DFT results

Crystal, Symmetry, System, Functional, Remark, Surface energy [J/m2]
BaAg2SiSe2Te2(100) surface, C2, 3.7 Å film, HSE06 hybrid DFT, -, 0.19
intermetallic Mg5Pt3(101) surface, I4/mcm, 11.7 Å film, HISS, doubtful: it includes the strain energy of another functional's geometry, 1.09
ZrNi2Si2, I4/mmm, "(100) surface, 5.6 Å film", SevenNet-l3i5 (machine-learned potential), -, 1.77
barium zinc aluminum germanide (BaZn2AlGe), I4mm, "(100)-oriented surface, 8.9 Å film", MACE-MPA-0 (machine-learned potential), -, 0.68
intermetallic In3Sn(111) surface, Pm-3m, 13.6 Å film, r²SCAN+SOC, -, 0.39
tantalum germanide (Ta10Ge7), P-31m, "(10-11)-oriented surface, 8.4 Å film", HSE06 hybrid DFT, doubtful: it includes the strain energy of another functional's geometry, 1.92
intermetallic NbIr4Al5(110) surface, P4/mmm, 8.4 Å film, r²SCAN+SOC, doubtful: it includes the strain energy of another functional's geometry, 2.11
calcium aluminum silicide (CaAlSi), I4_1md, "(100)-oriented surface, 8.4 Å film", DFT-LDA, doubtful: it includes the strain energy of another functional's geometry, 1.08
intermetallic Ba2PtPd(010) surface, P2_1/m, 9.2 Å film, DFT (PBEsol), -, 0.69
calcium palladium gallium germanide (Ca3Pd2Ga3Ge), P-62m, "(10-10)-oriented surface, 6.3 Å film", DFT-LDA, doubtful: it includes the strain energy of another functional's geometry, 1.19
Y2Au2Sn, P42/mnm, "(101) surface, 10.7 Å film", HSE06 hybrid DFT, doubtful: it includes the strain energy of another functional's geometry, 1.02
Sc4AgZn, P4/mmm, "(110) surface, 4.6 Å film", HSE06 hybrid DFT, doubtful: it includes the strain energy of another functional's geometry, 1.08
intermetallic Pt2Ag(11-20) surface, P-3m1, 12.4 Å film, DFT (PBEsol), -, 1.96
rubidium sodium mercury fluoride (Rb2NaHgF6), I4/m, "(100)-oriented surface, 6.1 Å film", PET-MAD-S 1.6 (machine-learned potential), -, 0.41
MnBiS2Cl(010) surface, Pnma, 5.7 Å film, r2SCAN meta-GGA, not the ground state, 0.62
yttrium nickel fluoride (YNiF5), C2/c, "(110)-oriented surface, 10.1 Å film", DFT (PBEsol), not the ground state, 0.75
silver sesquioxide(110) surface, Fdd2, 4.0 Å film, DFT (PBEsol), -, 1.50
SrBiO2Br, P21/m, "(010) surface, 4.2 Å film", PBEsol+D3(BJ), doubtful: it includes the strain energy of another functional's geometry, 0.72
BaGeP2(110) surface, I-42d, 10.2 Å film, r²SCAN+SOC, doubtful: it includes the strain energy of another functional's geometry, 0.48
TiMnO4, I-4m2, "(100) surface, 5.6 Å film", r2SCAN meta-GGA, -, 0.99
intermetallic Ba3Sn2(100) surface, P4_32_12, 6.5 Å film, DFT (PBEsol), -, 0.56
thallium manganese trichloride(001) surface, Pnma, 21.7 Å film, DFT (PBEsol), -, 0.13
CsHgFCl2, P21/m, "(010) surface, 4.5 Å film", HSE06 hybrid DFT, doubtful: it includes the strain energy of another functional's geometry, 0.07
TiNbNi2Zn2, P-3m1, "(10-10) surface, 14.7 Å film", DFT (PBEsol), -, 2.58
Y4Ir2Pd, R-3m, "(0001) surface, 15.6 Å film", vdW-DF-C09, doubtful: it includes the strain energy of another functional's geometry, 1.29
lead tin sulfide (PbSnS2), C2/m, "(010)-oriented surface, 16.4 Å film", r²SCAN+SOC, doubtful: it includes the strain energy of another functional's geometry, 0.14
PdCu2Sn2, P-6m2, "(11-20) surface, 6.6 Å film", optB88-vdW, doubtful: it includes the strain energy of another functional's geometry, 0.87
aluminum selenide (Al5Se8), F-43m, "(001)-oriented surface, 5.2 Å film", TM, doubtful: it includes the strain energy of another functional's geometry, 0.22
intermetallic Au2Sn(001) surface, I4/mmm, 12.7 Å film, DFT (PBEsol), -, 1.15
Ca3Ni4In4, I-43m, "(001) surface, 3.8 Å film", DFT (PBEsol), -, 1.20
scandium zinc aluminum silicide (Sc3ZnAl3Si2), P-62m, "(10-10)-oriented surface, 17.4 Å film", r2SCAN meta-GGA, -, 1.36
intermetallic Fe3Ni2(100) surface, Pmna, 4.0 Å film, MACE-MPA-0 (machine-learned potential), -, 1.89